DFT results

the study of doping limits (r2SCAN, against HSE06's band edges) predicts that ZrGe2O6 (C2/c, No. 15) has an upper limit of the Fermi level under n-type doping, measured down from the CBM of 1.05 eV.
the study of doping limits (r2SCAN, against HSE06's band edges) gives Sm2S3 (Pnma, No. 62) an upper limit of the Fermi level under n-type doping, measured down from the CBM of -1.40 eV, a p-type dopability limit above the valence band edge of 0.12 eV and a higher of the two doping limits, each measured into the gap from its band edge of 0.12 eV.
the study of doping limits (r2SCAN, against HSE06's band edges) gives Mg2InSbO6 (R3, No. 146) an upper limit of the Fermi level under n-type doping, measured down from the CBM of 0.49 eV and a p-type dopability limit above the valence band edge of 2.04 eV.
the study of doping limits (r2SCAN+rVV10, against HSE06's band edges) predicts that AgZn2InTe4 (I-42m, No. 121) has an upper limit of the Fermi level under n-type doping, measured down from the CBM of 0.56 eV and a p-type dopability limit above the valence band edge of 0.25 eV.
the study of doping limits (r2SCAN, against HSE06's band edges) predicts that Na2Zn2S3 (P21/c, No. 14) has an upper limit of the Fermi level under n-type doping, measured down from the CBM of 0.95 eV.
the study of doping limits (r2SCAN, against HSE06's band edges) gives Ti7SiO16 (Pc, No. 7) an upper limit of the Fermi level under n-type doping, measured down from the CBM of -0.31 eV and a p-type dopability limit above the valence band edge of 1.76 eV.
the study of doping limits (r2SCAN, against HSE06's band edges) gives SnIrSe (P21/c, No. 14) an upper limit of the Fermi level under n-type doping, measured down from the CBM of -0.55 eV and a p-type dopability limit above the valence band edge of -0.33 eV.
the study of doping limits (r2SCAN, against HSE06's band edges) predicts that LaLuO3 (Pnma, No. 62) has an upper limit of the Fermi level under n-type doping, measured down from the CBM of 1.07 eV, a p-type dopability limit above the valence band edge of 0.68 eV and a minimum of the electron and hole doping limits of 0.68 eV.
the study of doping limits (r2SCAN, against HSE06's band edges) predicts that LuAl3C3 (P63/mmc, No. 194) has an upper limit of the Fermi level under n-type doping, measured down from the CBM of -1.04 eV, a p-type dopability limit above the valence band edge of -0.20 eV and a higher of the two doping limits, each measured into the gap from its band edge of -0.20 eV.
the study of doping limits (r2SCAN+rVV10, against HSE06's band edges) predicts that PbGa2Te4 (Cccm, No. 66) has an upper limit of the Fermi level under n-type doping, measured down from the CBM of 0.27 eV and a p-type dopability limit above the valence band edge of 0.47 eV.
the study of doping limits (r2SCAN+rVV10, against HSE06's band edges) gives TlBiS2 (R-3m, No. 166) an upper limit of the Fermi level under n-type doping, measured down from the CBM of -0.20 eV and a p-type dopability limit above the valence band edge of -0.18 eV.
the study of doping limits (r2SCAN+rVV10, against HSE06's band edges) gives chalcopyrite MgSiP2 an upper limit of the Fermi level under n-type doping, measured down from the CBM of -0.46 eV and a p-type dopability limit above the valence band edge of 0.29 eV.
the study of doping limits (r2SCAN+rVV10, against HSE06's band edges) predicts that In2GeSe (I-42d, No. 122) has an upper limit of the Fermi level under n-type doping, measured down from the CBM of -0.69 eV, a p-type dopability limit above the valence band edge of 0.37 eV and a minimum of the electron and hole doping limits of -0.69 eV.
the study of doping limits (r2SCAN, against HSE06's band edges) gives GaAlN2 (P3m1) an upper limit of the Fermi level under n-type doping, measured down from the CBM of -0.47 eV, a p-type dopability limit above the valence band edge of 0.30 eV and a higher of the two doping limits, each measured into the gap from its band edge of 0.30 eV.
the study of doping limits (r2SCAN+rVV10, against HSE06's band edges) predicts that NaPt2Se3 (P63mc) has an upper limit of the Fermi level under n-type doping, measured down from the CBM of 0.06 eV and a p-type dopability limit above the valence band edge of 0.43 eV.
the study of doping limits (r2SCAN, against HSE06's band edges) gives chalcopyrite BeSnAs2 an upper limit of the Fermi level under n-type doping, measured down from the CBM of 0.09 eV, a p-type dopability limit above the valence band edge of -0.37 eV and a minimum of the electron and hole doping limits of -0.37 eV.
the study of doping limits (r2SCAN+rVV10, against HSE06's band edges) predicts that CuHgInTe3 (Cm) has an upper limit of the Fermi level under n-type doping, measured down from the CBM of 0.13 eV and a p-type dopability limit above the valence band edge of -0.05 eV.
the study of doping limits (r2SCAN, against HSE06's band edges) gives K4CdAs2 (R-3m, No. 166) an upper limit of the Fermi level under n-type doping, measured down from the CBM of -1.15 eV and a p-type dopability limit above the valence band edge of 0.63 eV.
the study of doping limits (r2SCAN+rVV10, against HSE06's band edges) gives YAsTe (Pnma, No. 62) an upper limit of the Fermi level under n-type doping, measured down from the CBM of -0.39 eV, a p-type dopability limit above the valence band edge of -0.60 eV and a minimum of the electron and hole doping limits of -0.60 eV.
the study of doping limits (r2SCAN+rVV10, against HSE06's band edges) gives Rb3SmP2S8 (P21, No. 4) an upper limit of the Fermi level under n-type doping, measured down from the CBM of 0.73 eV.
the study of doping limits (r2SCAN, against HSE06's band edges) gives CaIn2P2 (P63/mmc, No. 194) an upper limit of the Fermi level under n-type doping, measured down from the CBM of -0.012 eV and a p-type dopability limit above the valence band edge of -1.16 eV.
the study of doping limits (r2SCAN+rVV10, against HSE06's band edges) predicts that cubic Li3Sb has an upper limit of the Fermi level under n-type doping, measured down from the CBM of 0.04 eV and a p-type dopability limit above the valence band edge of -0.89 eV.
the study of doping limits (r2SCAN, against HSE06's band edges) gives Cu2ZnSiS4 (Pmn21, No. 31) an upper limit of the Fermi level under n-type doping, measured down from the CBM of 1.50 eV and a p-type dopability limit above the valence band edge of 0.15 eV.
the study of doping limits (r2SCAN+rVV10, against HSE06's band edges) gives Bi2Sn3Se6 (R-3m, No. 166) an upper limit of the Fermi level under n-type doping, measured down from the CBM of 0.166 eV and a p-type dopability limit above the valence band edge of 0.12 eV.
the study of doping limits (r2SCAN+rVV10, against HSE06's band edges) predicts that BiBO3 (P21/c, No. 14) has an upper limit of the Fermi level under n-type doping, measured down from the CBM of 1.73 eV and a p-type dopability limit above the valence band edge of 0.62 eV.
the study of doping limits (r2SCAN+rVV10, against HSE06's band edges) gives MgHg4Te5 (Cmc21) an upper limit of the Fermi level under n-type doping, measured down from the CBM of -0.34 eV and a p-type dopability limit above the valence band edge of -0.22 eV.
the study of doping limits (r2SCAN+rVV10, against HSE06's band edges) predicts that Lu2CCl2 (R-3m, No. 166) has an upper limit of the Fermi level under n-type doping, measured down from the CBM of -1.73 eV and a p-type dopability limit above the valence band edge of 0.60 eV.
the study of doping limits (r2SCAN+rVV10, against HSE06's band edges) predicts that BSe (R-3m, No. 166) has an upper limit of the Fermi level under n-type doping, measured down from the CBM of 0.10 eV.
the study of doping limits (r2SCAN+rVV10, against HSE06's band edges) gives ErCuS2 (Pnma, No. 62) an upper limit of the Fermi level under n-type doping, measured down from the CBM of 1.25 eV, a p-type dopability limit above the valence band edge of 0.39 eV and a higher of the two doping limits, each measured into the gap from its band edge of 1.25 eV.
the study of doping limits (r2SCAN, against HSE06's band edges) predicts that TlPd3O4 (Fm-3m, No. 225) has an upper limit of the Fermi level under n-type doping, measured down from the CBM of 0.406 eV and a p-type dopability limit above the valence band edge of -0.16 eV.
the study of doping limits (r2SCAN+rVV10, against HSE06's band edges) predicts that In3AsP2 (Cc, No. 9) has an upper limit of the Fermi level under n-type doping, measured down from the CBM of -0.929 eV and a p-type dopability limit above the valence band edge of -0.56 eV.
the study of doping limits (r2SCAN+rVV10, against HSE06's band edges) predicts that Cu2In2Te3S (C2, No. 5) has an upper limit of the Fermi level under n-type doping, measured down from the CBM of 0.20 eV, a p-type dopability limit above the valence band edge of -0.29 eV and a minimum of the electron and hole doping limits of -0.29 eV.